First-principles data

compound; system; method; remark; mid-film out-of-plane polarization as a fraction of the bulk value [%]
short-circuited Ni(001)/PbZr₀.₅Ti₀.₅O₃(001)/Ni(001) capacitor with a tetragonal P4mm film; 16 cation planes thick, ending in (Zr,Ti)O2 below and PbO above, ordered alloy, fcc Ni strained to fit the film, single domain, polarized away from the top interface; r²SCAN+rVV10; "not checked against measurements; an interface reacted; carriers spilled into the film in r2SCAN+rVV10, so barriers and fields reflect a pinned band edge, not the interface"; 88
zero-bias junction of w-Al₀.₆₇Sc₀.₃₃N(0001) with Ti-terminated TiN(111) on both sides; 8 cation planes thick, ordered alloy with zigzag chains of the rarer cation, rock-salt TiN strained to fit the film, abrupt single-domain model, with W in place of the metal of the electrode's first plane at its top interface, polarized toward the top interface; r²SCAN+rVV10; "not checked against measurements; the electrode is strained by up to 5.6%; an electrode reconstructed"; 104